DFT results

## orthorhombic Cu₂SnSiO₆ in Pmm2, lattice parameters set to Cu₂SnGeO₆ values
HSE06+D3(BJ) results
maximum spin magnetic moment on a single atom: 0.774 μB

## cubic MnCo in Pm3̄m, under biaxial strain of +3.6% in the (110) plane
HSE06 results
calculated bandgap: 0.00 eV

## W4Rh in I4/m
PET-OMAD-S (machine-learned potential) results
G_VRH: 96.21 GPa
Hill-averaged Young's modulus: 260.4 GPa
C11: 412.0 GPa
C12: 201.8 GPa
C13: 264.9 GPa
C33: 380.8 GPa

## rhombohedral ZnTe in R3m
r²SCAN results
lowest optical phonon frequency at Γ (imaginary shown as negative): 39.88 cm-1
orientationally averaged electronic relative permittivity εr,∞: 7.714
isotropically averaged refractive index n(λ → ∞): 2.777
expt.: ZnTe (F-43m): electronic permittivity = 7.4; ZnTe (zincblende, F-43m): refractive index = 2.8 (at 1030 nm)

## Hf2ZrRh in P4/mmm, -0.8% uniaxial strain along [110]
rVV10 results
calculated bandgap: 0.00 eV

## tetragonal CaAuCuGe₂ in I4̄m2
PBEsol results
average DOS within approximately ±0.2 eV of the Fermi level: 0.308 states/eV per atom
G_VRH: 22.51 GPa
Hill-averaged Young's modulus: 62.10 GPa
C11: 138.4 GPa
C12: 31.47 GPa
C13: 75.25 GPa

## Pb3CdSSe3 in Imm2
mTASK results
orientationally averaged effective hole mass (harmonic average): 0.255 mₑ

## tetragonal Al₄AsS₃ in I4/mmm, uniaxial strain ε = +1.2% along [001]
HSE06 results
lowest optical phonon frequency at Γ (imaginary shown as negative): -30.64 cm-1